Simulation summary

We ran MACE-MPA-0 (machine-learned potential) on CrRb₂F₆ in Fm3̄m (+1% biaxial strain in the (001) plane) and found that its energy relative to the unstrained structure is 0.042 meV/atom and its average in-plane stress (tensile positive) is 0.045 GPa. We ran GFN1-xTB (tight binding) on alpha-gallium(III) oxide in R3̄c (-2% uniaxial strain along [0001]) and found that its energy relative to the unstrained structure is 2.438 meV/atom and its uniaxial stress (tension positive) is -3.737 GPa. When LaAsTe₃ in P2₁/m (+3% uniaxial strain along [100]) is calculated with DFT (LDA), the energy relative to the unstrained structure is 8.232 meV/atom and the uniaxial stress (tension positive) is 2.844 GPa. When Zn₂Hg₄Se₃Te₃ in Pm (+3% biaxial strain in the (100) plane, other dimensions held) is calculated with DFT-PBE, the energy relative to the unstrained structure is 15.07 meV/atom and the average in-plane stress (tensile positive) is 2.413 GPa.